DFT results

According to DFT-r2SCAN, the (013) surface of Zr2Sn (Pnma) has an electron work function of 3.83 eV.

According to r2SCAN+rVV10, Ni5PoSeTa(010) surface (Cmmm) (no spin) has an electron work function of 4.05 eV.

According to DFT-r2SCAN, O2STh2(107) surface (I4/mmm) has an electron work function of 3.06 eV.

At the r2SCAN+rVV10 level, SiY(010) surface (Cmcm) shows an electron work function of 4.50 eV.

Measurements on the (110) surface of K (Im-3m) find a work function of 2.39 eV (single crystal, (110) face). At the r2SCAN+rVV10 level, body-centered cubic K(110) surface shows an electron work function of 2.43 eV.

At the DFT-r2SCAN level, the (21-31) surface of LaNi2Ru3 (P6/mmm) shows an electron work function of 3.96 eV.

At the DFT-r2SCAN level, Co3Ta(10-10) surface (P6_3/mmc) shows an electron work function of 4.55 eV.

According to r2SCAN+rVV10, the (110) surface of TiVGa6 (P4/mmm) has an electron work function of 4.24 eV.

At the DFT-r2SCAN level, Rh2Y(11-20) surface (P6_3/mmc) shows an electron work function of 3.95 eV.

According to r2SCAN+rVV10, Ba3Bi2O(130) surface (Cmcm) has an electron work function of 3.42 eV.

At the DFT-r2SCAN level, Ge2SiVW4(211) surface (I4/mcm) shows an electron work function of 4.60 eV.

At the DFT-PBEsol level, the (110) surface of ZrWMo (Imma) shows an electron work function of 3.98 eV.

At the DFT-r2SCAN level, AlNY3(211) surface (Pm-3m) shows an electron work function of 2.87 eV.

According to DFT-r2SCAN, the (010) surface of CaY2Ir2GeSi2 (Cmcm) has an electron work function of 2.95 eV.

At the DFT-r2SCAN level, A15 GaMo3(210) surface shows an electron work function of 4.47 eV.

At the DFT-r2SCAN level, Al7Ru5Zn(101) surface (P-1) shows an electron work function of 4.29 eV.

According to DFT-r2SCAN, Co3Ge2(01-12) surface (R-3m) has an electron work function of 4.63 eV.

At the DFT-r2SCAN level, As2IrNiTb(112) surface (P4/nmm) (no spin) shows an electron work function of 4.23 eV.

At the DFT-r2SCAN level, AgAlCu(001) surface (P4/nmm) shows an electron work function of 3.96 eV.

According to DFT-PBEsol, GeSiZr(041) surface (Cmcm) has an electron work function of 4.58 eV.

According to DFT-r2SCAN, CoSn-type PtTl(0001) surface has an electron work function of 3.79 eV.

According to r2SCAN+rVV10, the (0001) surface of Mo3N4 (R-3m) has an electron work function of 7.34 eV.

According to DFT-r2SCAN, IrOY3(001) surface (Cmcm) has an electron work function of 2.85 eV.

According to DFT-r2SCAN, the (0001) surface of TiTaP2 (R-3m) has an electron work function of 5.15 eV.

At the DFT-r2SCAN level, CoFe2Nb2Si(001) surface (Cmcm) shows an electron work function of 4.07 eV.

At the DFT-r2SCAN level, B4Nb2Ta(010) surface (Immm) shows an electron work function of 3.96 eV.

According to DFT-r2SCAN, Al2FeIr2Ta(01-11) surface (P-3m1) has an electron work function of 4.49 eV.

According to DFT-r2SCAN, the (40-1) surface of Y3Pt4Al7 (C2/m) has an electron work function of 3.45 eV.

According to DFT-r2SCAN, Au2Ru2V3(001) surface (I4/mmm) has an electron work function of 4.34 eV.

At the DFT-r2SCAN level, the (101) surface of CaIr2SiAs (P4/nmm) shows an electron work function of 3.42 eV.

At the DFT-r2SCAN level, Au5Ge3La2(101) surface (Ibam) shows an electron work function of 4.02 eV.

At the DFT-r2SCAN level, the (112) surface of Hf2Ru4SnGe (P4/mmm) shows an electron work function of 4.25 eV.